formula  symmetry  theory  enthalpy of formation [eV/atom]
GdHgSbO  P4/nmm  r²SCAN  -1.63
ZnHg2Rb3F9  No. 164  r²SCAN  -2.39
Mg2Tl3SbS6  No. 12  r²SCAN  -0.79
Al5VTi6  No. 10  r²SCAN  -0.38
Fe7Mn2  No. 164  r²SCAN  0.10
Sn3Ga3Mg8  No. 2  r²SCAN  -0.06
Ti2NiPd  Pm  r²SCAN  -0.42
PaSc3Rb4Se8  No. 166  r²SCAN+rVV10  -1.77